DFT results

Crystal	Symmetry	Theory	Result
ordered AlAs0.75Sb0.25	R3m	PET-MAD-S 1.6 (machine-learned potential)	stiffness matrix element C44 32.48 GPa; ν (Hill average) 0.261; Vickers hardness (empirical model) 5.416 GPa; speed of sound (longitudinal, polycrystalline) 5.362 km s⁻¹; isotropic aggregate VS 3.051 km s⁻¹; elastic-constant Debye temperature TD 347.8 K
YLiO2	P63/mmc	PBEsol	stiffness matrix element C44 -1.05 GPa